Calculations on LiTcB4 (space group Immm) with PBEsol, harmonic yield a PBEsol frequency of the lowest zone-center optical mode (imaginary given as negative) of 282 1/cm, a highest Γ-point phonon frequency without LO-TO splitting (PBEsol) of 958 1/cm, a lowest phonon frequency at cell-doubling q-points (PBEsol, negative if imaginary) of 115 1/cm, a most negative phonon frequency (PBEsol, 0 if no imaginary modes) of 0 1/cm, a highest phonon frequency calculated with PBEsol of 998 1/cm and an average phonon wavenumber in GGA-PBEsol of 524 1/cm. Calculations on InS3 (space group C2, no. 5) with HSE06 yield a net magnetization of 0.00 Bohr magnetons per atom. With r2SCAN+rVV10, we obtain for AuSi3P3 (space group R3m, no. 160) a ρ of 4.44 g/cc, an energy above the convex hull of competing phases of 64 meV atom⁻¹ and a crystal binding energy relative to isolated atoms of 4.25 eV per atom. With r²SCAN, we obtain for Pd15P2 (space group R-3, no. 148) a net magnetization of 0.00 Bohr magnetons per atom. Calculations on Cu2Zr3Yb (space group P4/mmm, no. 123) with GGA-PBE yield a ρ of 7.76 g/cc, an energy above the convex hull of competing phases of 35 meV atom⁻¹, a crystal binding energy relative to isolated atoms of 4.67 eV per atom and a N(E_F) of 0.88 per eV per atom. With r²SCAN, we obtain for CuPd3H2 (space group R-3m, no. 166) a net magnetization of 0.00 Bohr magnetons per atom. Calculations on GaZn2Cu (space group Pnma, no. 62) with r²SCAN yield a calculated band gap of 0.00 eV. Calculations on AlNi2Lu2 (space group Immm, no. 71) with r²SCAN yield an E_f of -0.58 eV per atom. Calculations on delafossite CuInO2 (space group R-3m) with HSE06 yield a calculated E_g^dir of 2.68 eV. With r²SCAN, we obtain for NbBe7O9F (space group P2, no. 3) an E_f of -2.97 eV per atom. With HSE06, we obtain for CsLiZrSe3 (space group Cmcm) a calculated band gap of 1.64 eV. Calculations on Ru2MoTiAs2 (space group R3m, no. 160) with r²SCAN yield an optical permittivity ε_opt of 24.86, a wavenumber of the softest optical phonon of 114 1/cm, a highest optical phonon frequency for q → 0 including the nonanalytic term of 328 1/cm, a highest principal index of refraction of 5.06 and a mean Born dynamical charge on Ru of -7.49 e.